PBEsol predicts that MgAl2GeN4 (space group I-42m) has a theoretical minimum vertical band gap of 3.276 eV.

vdW-DF3-opt1 predicts that Ta3Tl (space group P4/mmm) has a cell volume per atom of 18.7 Å3/atom.